Computed values

Compound; Case; Theory; Remark; Infrared band strength per cell, summed over the two in-plane axes [km/mol]
α-cristobalite SiO2(101) with 4.9 single silanols per nm²; "band of the C-C stretch of CH3 bonded to C (the lower in wavenumber of 2 such; 3 modes per cell) at the reacting site after the step O-H* + Hf(OiPr)4 → O-Hf(OiPr)3* + iPrOH, 1.6 nm² cell"; DFT (PBEsol); "not checked against measurements; another conformer than in r2SCAN+rVV10; the product may have lower forms; rough, from few k-points"; 230